Task: estimate the GGA-PBEsol result for AgTe3 in Im-3m (r2SCAN structure) (remark: without dispersion, so weakly bound layers or chains may lie too far apart; the lattice has imaginary phonons at 295 K in one or more functionals).
Answer: average Fermi velocity 10.4 ×10⁵ m/s